Computed values

compound & space group & system & functional & remark & result & lab value \\
\hline
3C-AlN & - & - & DFT (PBEsol) & - & average lattice thermal conductivity at 300 K 278.5 W/(m·K); lattice thermal conductivity (κ_xx + κ_yy + κ_zz)/3 at 300 K with one isotope per element 279.0 W/(m·K) & AlN (P63mc): thermal conductivity = 250 W/(m K) (ceramic) \\
LuNaO2 & I41/amd, tetragonal & - & DFT (r2SCAN) & - & average lattice thermal conductivity at 300 K 10.20 W/(m·K); lattice thermal conductivity perpendicular to the c axis at 300 K 11.12 W/(m·K); lattice thermal conductivity in the c direction at 300 K 8.363 W/(m·K); lattice thermal conductivity (κ_xx + κ_yy + κ_zz)/3 at 300 K with one isotope per element 10.21 W/(m·K) & - \\
ordered Hf0.5Zr0.5O2 & Cmmm, orthorhombic & - & PET-OMAD-S (machine-learned potential) & - & average lattice thermal conductivity at 300 K 16.85 W/(m·K); lattice thermal conductivity (κ_xx + κ_yy + κ_zz)/3 at 300 K with one isotope per element 17.00 W/(m·K) & - \\
CdZn4S4Te & R3m & - & DFT (PBEsol) & doubtful & average lattice thermal conductivity at 300 K 8.638 W/(m·K); lattice thermal conductivity in the c direction at 300 K 5.966 W/(m·K); lattice thermal conductivity (κ_xx + κ_yy + κ_zz)/3 at 300 K with one isotope per element 8.985 W/(m·K) & - \\
corundum-type Ga2O3 & - & - & PET-OMAD-S (machine-learned potential) & - & average lattice thermal conductivity at 300 K 13.71 W/(m·K); lattice thermal conductivity perpendicular to the c axis at 300 K 12.65 W/(m·K); lattice thermal conductivity in the c direction at 300 K 15.85 W/(m·K); lattice thermal conductivity (κ_xx + κ_yy + κ_zz)/3 at 300 K with one isotope per element 13.83 W/(m·K) & Ga2O3 (β, C2/m): thermal conductivity = 0.2 W/(cm K), or 20 W/(m K), thermal conductivity = 21 W/(m K) \\
t-ZrO2 & - & [001] axis strained uniaxially by +1% & PET-MAD-S 1.6+D3(BJ) (machine-learned potential) & - & average lattice thermal conductivity at 300 K 5.238 W/(m·K); lattice thermal conductivity perpendicular to the c axis at 300 K 5.955 W/(m·K); lattice thermal conductivity in the c direction at 300 K 3.804 W/(m·K); lattice thermal conductivity (κ_xx + κ_yy + κ_zz)/3 at 300 K with one isotope per element 5.257 W/(m·K) & unstrained ZrO2 (P42/nmc): thermal conductivity = 2.3 W/(m K) (TZP ceramic); unstrained ZrO2 (tetragonal, P42/nmc): thermal conductivity = 2.5 W/(m K) (ceramic, 293 K, Y2O3-stabilised (Y-TZP)) \\
MgTe & Fm-3m, cubic & - & DFT (r2SCAN) & - & average lattice thermal conductivity at 300 K 4.934 W/(m·K); lattice thermal conductivity (κ_xx + κ_yy + κ_zz)/3 at 300 K with one isotope per element 5.018 W/(m·K) & - \\
ScNaSe2 & P-3m1, trigonal & - & DFT (r2SCAN) & - & average lattice thermal conductivity at 300 K 4.598 W/(m·K); lattice thermal conductivity perpendicular to the c axis at 300 K 5.824 W/(m·K); lattice thermal conductivity in the c direction at 300 K 2.148 W/(m·K); lattice thermal conductivity (κ_xx + κ_yy + κ_zz)/3 at 300 K with one isotope per element 4.709 W/(m·K) & - \\